We ran r2SCAN+D4 on the (023) surface of LaS5 in Cmcm (remark: perhaps lowered by a distortion) and found that its surface energy per unit area is 0.1 J/m2.
We ran r2SCAN+rVV10 on the (0001) surface plane of Sc2CI2 in R-3m, no. 166 and found that its surface energy per unit area is 0.1 J/m2.
We ran DFT-r2SCAN on the (103) surface plane of Zr2Cd in I4/mmm, no. 139 and found that its surface energy per unit area is 1.5 J/m2.
When the (111) surface plane of Ca2BiO4 in Pbam, no. 55 is calculated with r2SCAN+rVV10, the surface energy per unit area is 0.9 J/m2.